First-principles data

amorphous indium zinc oxide with an atomic In:Zn ratio of 2:1, O atom (bonded to 2 In and 2 Zn; 2.84 Å from the defect) at an O vacancy (charge +2; the missing O was bonded to 4 In and 1 Zn; nearest metals In at 2.3 Å, In at 2.3 Å, Zn at 2.4 Å, In at 2.4 Å and In at 2.5 Å) | r2SCAN (remark: not checked against measurements; a learned potential made the glass; without the cell's charged background, about 0.2 eV higher per unit of positive charge; with the core hole its sign may differ) | initial-state O 1s core-level binding energy shift relative to the O average in the defect-free film: 0.12 eV | defect-induced initial-state shift in the O 1s binding energy of the same atom: 0.27 eV
a-In–Ga–Zn–O with cation ratio In:Ga:Zn = 1:4:1, O atom (bonded to 1 In, 2 Ga and 1 Zn; 3.87 Å from the defect) at an O vacancy (charge +2; the missing O was bonded to 3 Ga; nearest metals Ga at 2.3 Å, Ga at 2.3 Å, Ga at 2.9 Å, Zn at 3.0 Å and Ga at 3.0 Å) | r2SCAN (remark: not checked against measurements; a learned potential made the glass; includes a lasting rearrangement of the glass; without the cell's charged background, about 0.2 eV higher per unit of positive charge; with the core hole its sign may differ) | initial-state O 1s core-level binding energy shift relative to the O average in the defect-free film: 0.10 eV | defect-induced initial-state shift in the O 1s binding energy of the same atom: -0.22 eV
amorphous indium zinc oxide with an atomic In:Zn ratio of 1:1, O atom (bonded to 3 In and 1 Zn; 2.93 Å from the defect) at an O vacancy holding one H (charge +1; as H on metal; the missing O was bonded to 2 In and 2 Zn; nearest metals Zn at 1.9 Å, In at 2.1 Å, Zn at 2.6 Å, In at 3.0 Å and In at 3.6 Å) | r2SCAN (remark: not checked against measurements; a learned potential made the glass; without the cell's charged background, about 0.2 eV higher per unit of positive charge; with the core hole its sign may differ) | initial-state O 1s core-level binding energy shift relative to the O average in the defect-free film: 0.01 eV | defect-induced initial-state shift in the O 1s binding energy of the same atom: 0.03 eV
amorphous indium gallium oxide with an atomic In:Ga ratio of 1:2, O atom (bonded to 2 In and 2 Ga; 2.43 Å from the defect) at an O vacancy holding one H (charge +1; as H on metal; the missing O was bonded to 3 In and 1 Ga; nearest metals Ga at 1.9 Å, In at 2.1 Å, In at 2.3 Å, In at 2.7 Å and In at 3.6 Å) | r2SCAN (remark: not checked against measurements; a learned potential made the glass; without the cell's charged background, about 0.2 eV higher per unit of positive charge; with the core hole its sign may differ) | initial-state O 1s core-level binding energy shift relative to the O average in the defect-free film: 0.64 eV | defect-induced initial-state shift in the O 1s binding energy of the same atom: 0.27 eV
amorphous indium gallium oxide with an atomic In:Ga ratio of 1:5, O atom (neighbours Ga at 1.84 Å (which has 4 O), Ga at 1.89 Å (4 O), Ga at 1.95 Å (5 O); 2.39 Å from the defect) at an O vacancy holding one H (charge +1; as H on metal; the missing O was bonded to 4 Ga; nearest metals Ga at 1.9 Å, Ga at 2.2 Å, Ga at 2.3 Å, Ga at 2.5 Å and Ga at 3.3 Å) | r2SCAN (remark: not checked against measurements; a learned potential made the glass; without the cell's charged background, about 0.2 eV higher per unit of positive charge; with the core hole its sign may differ) | initial-state O 1s core-level binding energy shift relative to the O average in the defect-free film: 0.54 eV | defect-induced initial-state shift in the O 1s binding energy of the same atom: 0.68 eV
amorphous In-Zn oxide (In:Zn = 1:5), O atom (bonded to 5 Zn; to 4 Zn without the defect; 2.70 Å from the defect) at an O vacancy (charge 0; the missing O was bonded to 4 Zn; nearest metals Zn at 1.6 Å, Zn at 1.8 Å, Zn at 1.8 Å, Zn at 2.2 Å and Zn at 2.7 Å) | r2SCAN (remark: not checked against measurements; a learned potential made the glass; it may ionize in a larger cell; with the core hole its sign may differ) | initial-state O 1s core-level binding energy shift relative to the O average in the defect-free film: 0.22 eV | defect-induced initial-state shift in the O 1s binding energy of the same atom: 0.15 eV
amorphous In-Ga-Zn oxide (In:Ga:Zn = 5:1:3), O atom (bonded to 2 In and 2 Zn; to 3 In and 2 Zn without the defect; 2.63 Å from the defect) at an O vacancy holding one H (charge -1; as H on metal; the missing O was bonded to 3 In and 1 Zn; nearest metals In at 2.0 Å, In at 2.0 Å, Zn at 2.3 Å, In at 2.5 Å and In at 3.7 Å) | r2SCAN (remark: not checked against measurements; a learned potential made the glass; it may ionize in a larger cell; metals trap two of the electrons, and in HSE06 such forms are almost never as stable as charge +1; without the cell's charged background, about 0.2 eV higher per unit of positive charge; with the core hole its sign may differ) | initial-state O 1s core-level binding energy shift relative to the O average in the defect-free film: -0.11 eV | defect-induced initial-state shift in the O 1s binding energy of the same atom: 0.06 eV
amorphous gallium zinc oxide with an atomic Ga:Zn ratio of 5:1, O atom (bonded to 3 Ga; 3.41 Å from the defect) at interstitial H (charge -1; as a hydroxyl; nearest metals Ga at 2.5 Å, Ga at 2.5 Å, Ga at 2.5 Å, Zn at 2.6 Å and Ga at 3.2 Å) | r2SCAN (remark: not checked against measurements; a learned potential made the glass; metals trap two of the electrons; without the cell's charged background, about 0.2 eV higher per unit of positive charge; with the core hole its sign may differ) | initial-state O 1s core-level binding energy shift relative to the O average in the defect-free film: -0.15 eV | defect-induced initial-state shift in the O 1s binding energy of the same atom: -0.14 eV
a-InGaZnO4 at a low density of 5.24 g/cm³, O atom (bonded to 1 In, 1 Ga and 2 Zn; 3.43 Å from the defect) at interstitial H (charge +1; as a hydroxyl; nearest metals Ga at 2.4 Å, In at 2.6 Å, Zn at 2.7 Å, Ga at 2.9 Å and Zn at 3.4 Å) | r2SCAN (remark: not checked against measurements; a learned potential made the glass; without the cell's charged background, about 0.2 eV higher per unit of positive charge; with the core hole its sign may differ) | initial-state O 1s core-level binding energy shift relative to the O average in the defect-free film: 0.61 eV | defect-induced initial-state shift in the O 1s binding energy of the same atom: 0.56 eV
a-In–Ga–Zn–O with cation ratio In:Ga:Zn = 4:1:1, O atom (neighbours Zn at 1.91 Å (which has 4 O), In at 2.06 Å (5 O), In at 2.19 Å (4 O); 3.68 Å from the defect) at an O vacancy holding one H (charge -1; as H on metal; the missing O was bonded to 3 In and 1 Zn; nearest metals In at 1.9 Å, Zn at 2.2 Å, In at 2.3 Å, In at 2.5 Å and Ga at 3.2 Å) | r2SCAN (remark: not checked against measurements; a learned potential made the glass; it may ionize in a larger cell; metals trap two of the electrons, and in HSE06 such forms are almost never as stable as charge +1; without the cell's charged background, about 0.2 eV higher per unit of positive charge; with the core hole its sign may differ) | initial-state O 1s core-level binding energy shift relative to the O average in the defect-free film: -0.58 eV | defect-induced initial-state shift in the O 1s binding energy of the same atom: -0.93 eV
amorphous indium zinc oxide with an atomic In:Zn ratio of 1:3, O atom (bonded to 2 In and 1 Zn; 3.86 Å from the defect) at an O vacancy (charge +2; the missing O was bonded to 1 In and 3 Zn; nearest metals Zn at 2.3 Å, Zn at 2.3 Å, Zn at 2.5 Å, In at 2.5 Å and Zn at 3.1 Å) | r2SCAN (remark: not checked against measurements; a learned potential made the glass; includes a lasting rearrangement of the glass; without the cell's charged background, about 0.2 eV higher per unit of positive charge; with the core hole its sign may differ) | initial-state O 1s core-level binding energy shift relative to the O average in the defect-free film: -0.10 eV | defect-induced initial-state shift in the O 1s binding energy of the same atom: 0.08 eV
a-In–Ga–Zn–O with cation ratio In:Ga:Zn = 3:1:1, O atom (bonded to 1 In, 1 Ga and 1 Zn; 3.79 Å from the defect) at an O vacancy with one H 2.8 Å away (charge -1; as H on metal; the missing O was bonded to 3 In; the metals nearest to the vacant site are In at 1.6 Å, In at 1.8 Å, In at 2.3 Å, In at 3.2 Å and Ga at 3.6 Å) | r2SCAN (remark: not checked against measurements; a learned potential made the glass; it may ionize in a larger cell; metals trap two of the electrons, and in HSE06 such forms are almost never as stable as charge +1; without the cell's charged background, about 0.2 eV higher per unit of positive charge; with the core hole its sign may differ) | initial-state O 1s core-level binding energy shift relative to the O average in the defect-free film: -0.07 eV | defect-induced initial-state shift in the O 1s binding energy of the same atom: -0.31 eV
amorphous indium gallium oxide with an atomic In:Ga ratio of 2:1, O atom (bonded to 1 In and 2 Ga; 2.93 Å from the defect) at interstitial H (charge -1; as a hydroxyl; nearest metals In at 2.4 Å, In at 2.5 Å, In at 2.5 Å, In at 2.6 Å and Ga at 3.0 Å) | r2SCAN (remark: not checked against measurements; a learned potential made the glass; metals trap two of the electrons, and in HSE06 such forms are almost never as stable as charge +1; includes a lasting rearrangement of the glass; without the cell's charged background, about 0.2 eV higher per unit of positive charge; with the core hole its sign may differ) | initial-state O 1s core-level binding energy shift relative to the O average in the defect-free film: 0.28 eV | defect-induced initial-state shift in the O 1s binding energy of the same atom: 0.17 eV
amorphous In-Ga-Zn oxide (In:Ga:Zn = 1:1:4), O vacancy holding two H (charge 0) | r2SCAN (remark: not checked against measurements; a learned potential made the glass; with the core hole its sign may differ; some sites include a lasting rearrangement of the glass) | average over 6 defect sites of the mean initial-state O 1s core-level binding-energy shift of O atoms within 4 Å of the defect, relative to the same atoms without the defect: 0.03 eV | initial-state O 1s BE shift (avg. over O within 4 Å of the defect vs. same atoms without it, min. of 6 sites): -0.06 eV | initial-state O 1s core-electron binding energy shift (ΔCEBE) from the same atoms in the defect-free host, averaged over O within 4 Å of the defect, maximum of 6 sites sampled: 0.11 eV | O 1s initial-state core-level shift, 1σ across 6 sites, per-site mean over O within 4 Å of the defect, relative to the same atoms without the defect: 0.06 eV
amorphous gallium zinc oxide with an atomic Ga:Zn ratio of 1:5, O atom (bonded to 1 Ga and 3 Zn; 3.62 Å from the defect) at interstitial H (charge -1; as H on metal; nearest metals Zn at 1.8 Å, Zn at 1.8 Å, Zn at 2.6 Å, Zn at 2.8 Å and Zn at 2.8 Å) | r2SCAN (remark: not checked against measurements; a learned potential made the glass; usually not the lowest form at this charge; without the cell's charged background, about 0.2 eV higher per unit of positive charge; with the core hole its sign may differ) | initial-state O 1s core-level binding energy shift relative to the O average in the defect-free film: -0.27 eV | defect-induced initial-state shift in the O 1s binding energy of the same atom: -0.07 eV
amorphous indium zinc oxide with an atomic In:Zn ratio of 1:2, O atom (neighbours Zn at 1.90 Å (which has 4 O), Zn at 1.91 Å (4 O), Zn at 1.92 Å (4 O); 2.16 Å from the defect) at an O vacancy (charge 0; the missing O was bonded to 2 In and 2 Zn; nearest metals Zn at 2.1 Å, Zn at 2.2 Å, In at 2.3 Å, In at 2.6 Å and Zn at 3.3 Å) | r2SCAN (remark: not checked against measurements; a learned potential made the glass; with the core hole its sign may differ) | initial-state O 1s core-level binding energy shift relative to the O average in the defect-free film: -0.50 eV | defect-induced initial-state shift in the O 1s binding energy of the same atom: -0.68 eV